Calculated properties

| compound | symmetry | method | remark | result |
|---|---|---|---|---|
| La₃BiO₄Se₃ | Amm2, No. 38 | r2SCAN meta-GGA | signs depend on the cell's orientation | SHG tensor component d31 49.9 pm/V; SHG tensor component d32 11.2 pm/V; SHG tensor component d33 8.19 pm/V |
| CuAu-ordered InAlAs2 | P-4m2 | r2SCAN meta-GGA | signs depend on the cell's orientation | SHG tensor component d31 -55.2 pm/V |
| Zn₂SnSe₄ | I4̄, No. 82 | r2SCAN meta-GGA | signs depend on the cell's orientation | SHG tensor component d14 -51.2 pm/V; SHG tensor component d31 -8.74 pm/V |
| LaHfO2N | I212121 | r2SCAN meta-GGA | signs depend on the cell's orientation | SHG tensor component d14 -7.23 pm/V |